Calculations on CB electrons in BaBi2F12 (No. 2) with r2SCAN with spin–orbit coupling yield a highest power factor over relaxation time (300 K) of 3.8 ×10¹⁰ W/(m K² s), a highest power factor over relaxation time (600 K) of 9.2 ×10¹⁰ W/(m K² s) and a highest power factor over relaxation time (900 K) of 13 ×10¹⁰ W/(m K² s).